cubic gold (Au) (Im-3m, No. 229) / PW91+SOC / ⟨v$_F$⟩ 13.63 10⁵ m/s